First-principles data

formula & space group & method & result \\
\hline
Sr(HF2)F & P21/c & r2SCAN & energy separation between the two highest valence bands 0.00 eV \\
YMnTe$_3$ & P2$_1$/m, monoclinic & r2SCAN+rVV10 & d ln M/d ln V 0.49; modulus of hydrostatic compression 50.6 GPa \\
Sr2CoReO6 & R-3 & r2SCAN+U & average Bader volume of Sr 15.7 Å³; average Bader volume of Co 8.6 Å³; average Bader volume of Re 9.1 Å³; average Bader volume of O 12.4 Å³ \\
CuFeO3 & R-3 & r2SCAN+U & effective density of states in the valence band at room temperature 2.5e+20 cm⁻³; energy separation to the next valence band of the same spin 0.00 eV; ΔE to VB top of opposite spin 0.29 eV \\
Hg$_2$CdZnS$_4$ & I$\bar{4}$2m, tetragonal & r2SCAN & energy separation between the two highest valence bands 0.00 eV \\
Sr$_2$U(SeH)Se$_4$ & Cmc2$_1$, orthorhombic & r2SCAN+rVV10 & centre of gravity of the occupied Se 4p states with respect to the top of the valence band -1.83 eV \\
Mg$_2$Ir$_5$SnSi$_2$ & P4/mbm, tetragonal & r2SCAN & average Bader charge of Mg 1.68 e; average Bader charge of Ir -1.40 e; average Bader charge of Sn 0.83 e; average Bader charge of Si 1.40 e \\
CrMoF$_6$ & R$\bar{3}$, rhombohedral & r2SCAN+U & modulus of rigidity 30.7 GPa; elastic modulus 69.9 GPa; transverse contraction ratio 0.14; theoretical density 4.23 g/cm3; modulus of hydrostatic compression 28.3 GPa; universal anisotropic index 4.9 \\
Yb$_2$MgReO$_6$ & P2$_1$/c, monoclinic & r2SCAN & plasma frequency ω$_p$ 0.64 eV; RMS Fermi velocity 0.56 ×10⁵ m/s; λ × ρ$_0$ 75.6 ×10⁻¹⁶ Ω m²; smallest principal plasma frequency 0.37 eV; maximum plasma frequency 0.84 eV; ρλ along the most favorable axis 45.3 ×10⁻¹⁶ Ω m² \\
LiCdMnCl$_6$ & P4$_2$nm, tetragonal & r2SCAN+U & mean atomic volume 23.3 Å^3/atom \\
Na$_3$Mg(CO$_3$)(PO$_4$) & P2$_1$/m, monoclinic & r2SCAN & electron effective mass m* along a direction tilted 8° from the reciprocal axis a* 0.58 m0; electron m* (∥ b) 0.60 m0; m$_e$* (8° from [001]) 0.68 m0 \\
ordered Hf$_{0.25}$Ti$_{0.75}$Ru & Pmmm, orthorhombic & r2SCAN & shortest Ti–Ru bond length 2.63 Å; shortest Hf–Ru bond length 2.70 Å \\